Computed values

[r²SCAN] Si-site Al at the (011) twin boundary in NiSi (MnP structure type), substituting for Si 0.9 Å from the boundary plane, one solute atom per 0.66 nm² (remark: not checked against measurements): E_seg vs. substitutional solute in bulk NiSi (E_seg < 0: segregation favored) = 0.07 eV